* ZnPdSr in P6̄m2, No. 187: r²SCAN modulus of the palladium nuclear quadrupole coupling e²Qq/h 70.5 MHz, position of the highest-frequency peak in the palladium NQR spectrum 21.1 MHz, main component Vzz of the EFG tensor at Zn 7.45 ×10²¹ V/m², electric field gradient asymmetry η at the zinc nucleus 0.00, modulus of the zinc nuclear quadrupole coupling e²Qq/h 22.0 MHz, position of the highest-frequency peak in the zinc NQR spectrum 6.59 MHz
* AlZnSb₂ in I4̄2d, No. 122: r2SCAN+rVV10 3d-projected electron count per Zn site in the occupied bands 10, barycentre of the filled part of the Zn 3d band referenced to the Fermi energy -6.85 eV, 3p-projected electron count per Al site in the occupied bands 1.9, 5s-projected electron count per Sb site in the occupied bands 1.6, barycentre of the filled part of the Sb 5s band referenced to the Fermi energy -8.94 eV, 5p-projected electron count per Sb site in the occupied bands 3.8